Computed values

According to r2SCAN, rhombohedral Rb₂SrCo₂F₈ in No. 166 has a max. atomic spin moment m_s of 2.700 μB.

According to HSE06@PBE, InGaAlN3 in P3m1 (+1.5% biaxial strain in the (11-20) plane, other dimensions held) has a calculated E_g (direct) of 2.435 eV.

According to PBE+D3, rhombohedral octalithium plumbate in No. 148 has a conduction-band effective mass of 0.68 m_0.

At the PBE level, Ti2MnFe in P4/mmm shows a lowest q = 0 optical phonon frequency ν_opt (minus sign if imaginary) of 160.1 cm-1.

According to CHGNet 0.3.0 (machine-learned potential), trigonal ZrWMo₄N₆ in No. 156 (ε_[11̄00] = -3%, uniaxial) has a strain energy of 5.352 meV/atom and an axial stress under uniaxial loading (tensile positive) of -5.861 GPa.

At the PBEsol level, tetragonal AlSc₂InN₄ in No. 123 shows a Voigt–Reuss–Hill shear modulus of 142.8 GPa, a modulus of elasticity (Hill average) of 348.9 GPa, a single-crystal elastic constant C11 of 375.6 GPa, a single-crystal elastic constant C12 of 127.0 GPa and a single-crystal elastic constant C13 of 132.4 GPa.

According to PBE, TiMo2 in Fmmm (+2% uniaxial strain along [010], other dimensions held) has an average nearest-neighbor distance ⟨d_NN⟩ of 2.690 Å, a shortest center-to-vertex distance in the Ti coordination polyhedron of 2.740 Å and a longest Ti–X distance (X = first-shell neighbor) of 2.813 Å.

At the PET-MAD-S 1.6 (machine-learned potential) level, trigonal In₆N₂As₃Sb in No. 156 shows a lowest q = 0 optical phonon frequency ν_opt (minus sign if imaginary) of 26.58 cm-1.